Computed values

optB88-vdW gives a 2D sheet of monoclinic ordered W$_{0.5}$Mo$_{0.5}$S$_{0.5}$Se$_{1.5}$ (Cm, #8) (1L nanosheet) (remark: doubtful) an electron affinity of 3.99 eV.

HSE06 gives a 2D sheet of rhombohedral GeSb$_{2}$Te$_{4}$ (R3m, #160) (1L nanosheet) (remark: doubtful) an electron affinity of 4.12 eV.

LDA gives the (010) surface of Ge2SiN4 (P21/m) (4.6 Å film) an electron affinity of 5.71 eV.

PBEsol predicts that the (110) surface of double perovskite Cs2AgInF6 (Fm-3m) (9.6 Å film) has an electron affinity of 3.91 eV.